Computed values

Formula	Space group	Theory	E_form [eV per atom]
Rb2KI3	P-3m1	HSE06 hybrid DFT	-1.7